Simulation summary

Formula & Space group & System & Functional & Result \\
\hline
YSn & P21/m & - & MACE-MPA-0 (machine-learned potential) & B0 64 GPa \\
BeCN2 (110) & I-42d & 5.4 Å film & HSE06 & electron affinity 1.23 eV \\